When La2S2Po [P-3m1] is calculated with r²SCAN, the a-axis length is 4.761 Å and the length of lattice vector c is 7.975 Å.

We ran PET-OMat-S (machine-learned potential) on Va_Pd^{0} (next to 8 Pd and 6 Sn) in Mn2Pd7Sn3 [I4/mmm] (24-atom cell, chemical potentials of the pure elements) (remark: doubtful: it relaxed to a cell whose proportions differ from the given one's by over 8%) and found that its defect formation energy is 1.00 eV.